Within r2SCAN+D4, Ga2AgCuBr8 (C2) is found to have a ⟨ε_∞⟩ of 3.565 and a mean long-wavelength refractive index of 1.888.
Within DD-PBE0+SOC, LiVF6 (C2/m) is found to have a computed E_gap of 7.48 eV.
Within SCAN, Ba4H4IBr3 (I4mm) is found to have an orientationally averaged effective hole mass (harmonic average) of 0.890 m₀.
Within HLE16, KBa2TaO5 (Immm) is found to have a ⟨ε_∞⟩ of 3.604 and a mean long-wavelength refractive index of 1.899.
Within r²SCAN, CoHfGe2 (P4/nmm) (+1.5% isotropic strain within the (110) plane) is found to have a lowest ω_opt(Γ) (< 0 if imaginary) of 91.57 cm-1.
Within SevenNet-l3i5+D3(BJ) (machine-learned potential), vanadium pentafluoride (VF5) (P4/n) (remark: without LO-TO splitting) is found to have a highest Γ-point phonon frequency of 769 cm-1.
ordered Cs0.2K0.8H (C2/m) (-1% isotropic strain within the (001) plane) was studied in GW (G0W0@PBEsol), where its computed E_gap equals 4.98 eV.
Within optB88-vdW, AcScSO6 (P312) is found to have an electron effective mass of 0.55 m₀.
TiGaAl (P4/nmm) was studied in GGA-PBEsol, where its lowest ω_opt(Γ) (< 0 if imaginary) equals 93.93 cm-1, its phonon contribution to the basal-plane electrical resistivity at 300 K equals 32.17 μΩ cm, its ρ_c (phonon-limited, 300 K) equals 26.46 μΩ cm, its dimensionless electron–phonon coupling λ_el-ph equals 0.339 and its electron mean free path (EMFP) at 300 K equals 6.201 nm.
SnBi2PbO6 (R3) was studied in MACE-MPA-0+D3(BJ) (machine-learned potential), where its lowest ω_opt(Γ) (< 0 if imaginary) equals 75.01 cm-1.
Within HSE, GaTa2C (R3m) is found to have a heat of formation of -0.65 eV/atom.
Within MACE-MPA-0 (machine-learned potential), NbCu5 (Cmmm) is found to have an isotropic shear modulus μ (Hill approximation) of 34.75 GPa, a Hill-averaged Young's modulus of 97.09 GPa, a Poisson's ratio (Hill) of 0.397, a v_L (polycrystal) of 4.847 km/s, a transverse acoustic velocity v_T in polycrystalline form of 2.003 km/s and a Θ_D (elastic) of 286.1 K.
Cu2AgPt (P4mm) was studied in MACE-MPA-0 (machine-learned potential), where its isotropic shear modulus μ (Hill approximation) equals 44.44 GPa, its Hill-averaged Young's modulus equals 120.1 GPa, its elastic stiffness c11 equals 213.7 GPa, its elastic stiffness c12 equals 72.36 GPa, its elastic stiffness c13 equals 123.7 GPa and its elastic stiffness c33 equals 147.5 GPa.
Within GGA-PBEsol, half-Heusler CoMnTe is found to have an atomic volume of 16.0 Å^3/atom.
h-Al2Ti was studied in GGA-PBEsol, where its density of states within about 0.2 eV of the Fermi energy equals 0.432 states/eV per atom.
Within PET-OMAD-S (machine-learned potential), GaLuRb2Br5Cl (P1) (remark: doubtful: the cell is unstable against strain in DFT) is found to have an isotropic shear modulus μ (Hill approximation) of 8.29 GPa, a Hill-averaged Young's modulus of 21.69 GPa, a Poisson's ratio (Hill) of 0.309, a v_L (polycrystal) of 2.659 km/s, a transverse acoustic velocity v_T in polycrystalline form of 1.399 km/s and a Θ_D (elastic) of 144.7 K.
Within r2SCAN+SOC, CuAgMg4 (I422) is found to have a density of states within about 0.2 eV of the Fermi energy of 0.318 states/eV per atom.
Within GGA-PBEsol, PdAuCu (I4mm) (on the lattice of PdAuAg) is found to have an ab-plane ρ × λ of 8.458 10⁻¹⁶ Ω m² and a ρλ along the c-axis of 11.03 10⁻¹⁶ Ω m².
ordered SrSn2Te0.5S2.5 (C2) was studied in AM05 (remark: doubtful: the cell and its end members may not have kept one structure), where its mixing energy relative to SrSn2Te3 and SrSn2S3 in the Immm structure equals 22.61 meV per atom.
Within GGA-PBEsol, LaHS2 (P21/m) (-3% uniaxial strain along [100]) is found to have a computed direct gap E_g,dir of 2.270 eV.
CsKBi2O4 (C2) was studied in GGA-PBEsol, where its atomic volume equals 21.9 Å^3/atom.
HfHgS2 (P3m1) was studied in GGA-PBEsol, where its lowest ω_opt(Γ) (< 0 if imaginary) equals 13.70 cm-1.
Measurements on Al0.5In0.5N (alloy, wurtzite, P63mc) find an optical gap of 2.56 eV (film, sputtered on sapphire, degenerate n-type 10^20-10^21 cm-3, Burstein-Moss shifted). Within revPBE0, InAlN2 (I-42d) (-1.5% uniaxial strain along [001], other dimensions held) is found to have a computed direct gap E_g,dir of 3.295 eV.
Within MACE-MPA-0 (machine-learned potential), SnHg2MgTe4 (I-4) (remark: without LO-TO splitting) is found to have a highest Γ-point phonon frequency of 205 cm-1.
Ta3Li2 (I4/mmm) was studied in r²SCAN, where its density of states within about 0.4 eV of the Fermi energy equals 0.709 states/eV per atom.
Within GGA-PBEsol, Pd6YSi (P4/mmm) is found to have a bulk modulus K of 169 GPa.
Within PET-OMat-S (machine-learned potential), Ga2Al2PSb3 (Fmm2) is found to have a transverse acoustic velocity v_T in polycrystalline form of 2.668 km/s and a Θ_D (elastic) of 292.2 K.
Within r²SCAN, BiAgFr2Cl6 (Fm-3m) is found to have a unit-cell parameter a of 10.86 Å, a ρ_calc of 5.060 g/cm^3, an avg. NN distance r_NN of 2.940 Å and an average bond length from Cl to its 2 closest atoms of 2.715 Å.
In2Pb2STe4 (P-3m1) was studied in rev-vdW-DF2, where its atomic volume equals 31.1 Å^3/atom.
Within HSE, ordered Cd0.25Zn0.75Se0.25Te0.75 (Amm2) (+1% biaxial strain parallel to (010), zero out-of-plane strain) is found to have a computed direct gap E_g,dir of 1.702 eV.
Within r²SCAN, TaNb2 (C2/m) (+0.5% axial strain in the [100] direction) is found to have a lowest ω_opt(Γ) (< 0 if imaginary) of 146.1 cm-1.
Within r2SCAN+SOC, NbHf3CN3 (Pmmm) is found to have a density of states within about 0.2 eV of the Fermi energy of 0.295 states/eV per atom.